DFT results

1. hydroxylated α-cristobalite SiO2(101) (single silanols, 4.9 OH/nm²), gain peak (mostly the O-H stretch of weakly hydrogen-bonded OH bonded to Si; the highest in wavenumber of 3 such) in the infrared difference spectrum (after less before, reacting groups only, field normal to the surface, 20 cm-1 line width) of the step Hf-O-H* + TiCl4 → Hf-O-TiCl3* + HCl (earlier: HfCl4 binds at O-H and loses Cl as HCl, then H2O replaces the grafted group's Cl with OH, releasing HCl (three times)), 1.6 nm² cell: r²SCAN+rVV10 (remark: such values missed their lab check in r2SCAN+rVV10; the product may have lower forms) band position (harmonic approximation) 3778 1/cm
2. cubic Y2O3 (Ia-3), interstitial H next to interstitial O, charge +1, C1 symmetry, local vibrational mode: the 2nd highest of 4, a bend or wag of H across its bond to O: RPBE at r²SCAN's lattice (remark: the structure may be metastable in r2SCAN) harmonic wavenumber ν̃ 951 1/cm
3. bare β-Si3N4(0001), band of the antisymmetric C-H stretch of CH3 bonded to Si (the lower in wavenumber of 2 such; one mode per cell) at the reacting site after the step SiMe3(NMe2) → SiMe3* + NMe2*, 1.5 nm² cell: rev-vdW-DF2 (remark: such values missed their lab check in r2SCAN+rVV10; the product may have lower forms) band position (harmonic approximation) 2998 1/cm
4. (0001)-oriented α-Al2O3 with a hydroxylated surface (15.3 bridging OH sites/nm²), band of the antisymmetric Mo-F stretch of F bonded to Mo (mixed with the Mo-O stretch of OH bonded to Mo; the higher in wavenumber of 2 such; one mode per cell) at the reacting site after the step O-MoF5* + H2O → O-MoF4(OH)* + HF (earlier: MoF6 binds at O-H and loses F as HF), 1.4 nm² cell: rev-vdW-DF2 (remark: such values missed their lab check in r2SCAN+rVV10; the product may have lower forms; less sure, as it couples to atoms that were held) band position (harmonic approximation) 651 1/cm
5. clean Rh(111), band of the antisymmetric In-C stretch of CH3 bonded to In (one mode per cell) at the reacting site after the step InMe3 → InMe2* + Me*, 1.0 nm² cell: rev-vdW-DF2 (remark: such values missed their lab check in r2SCAN+rVV10; the product may have lower forms) band position (harmonic approximation) 447 1/cm
6. clean Mo(110), band of the antisymmetric C-H stretch of CH2 bonded to C and Zn (mixed with the antisymmetric C-H stretch of CH3 bonded to C; one mode per cell) at the reacting site after the step ZnEt2 → ZnEt* + Et*, 1.1 nm² cell: rev-vdW-DF2 (remark: such values missed their lab check in r2SCAN+rVV10; the product may have lower forms) band position (harmonic approximation) 2969 1/cm
7. bare Ir(111), band of the skeletal bend at CH bonded to two C and Pt (mixed with the skeletal bend at C bonded to three C; the lower in wavenumber of 2 such; 2 modes per cell) at the reacting site after the step Pt(MeCp)Me3 → Pt(MeCp)Me2* + Me*, 1.0 nm² cell: r²SCAN+rVV10 (remark: such values missed their lab check in r2SCAN+rVV10; other bonds also changed, which the equation doesn't show; the product may have lower forms) ω_harm (intensity-weighted mean) 311 1/cm, harmonic frequency with H replaced by D 285 1/cm
8. bare Ru(0001), band of the bend of CH bonded to two C and two Ru (mixed with the bend of CH bonded to two C and Ru; skeletal bend at CH bonded to two C and two Ru; the lower in wavenumber of 2 such; one mode per cell) at the reacting site before the step C5H5* → C5H4* + H* (earlier: Cp is adsorbed alone), 1.0 nm² cell: r²SCAN+rVV10 (remark: such values missed their lab check in r2SCAN+rVV10) band position (harmonic approximation) 791 1/cm